compound  space group  system  method  vacuum work function [eV]
monoclinic Sn₂Pd₂La(110) surface  C2/m  film thickness 13.0 Å  rev-vdW-DF2  4.59